Calculated properties

- CuGa3Ge (P3_121): optPBE-vdW mean density of states in a window of roughly ±0.4 eV centred on EF 0.332 states/eV per atom
- Sr5CaZn4Ga2 (P3m1): MACE-MPA-0 (machine-learned potential) compression modulus 27 GPa